DFT results

With HSE, we obtain for monoclinic TiNaSe4 (P2_1/c) a calculated energy gap of 1.7 eV. Calculations on Ge2SeTe (Cm) with QSGW yield a calculated energy gap of 0.7 eV.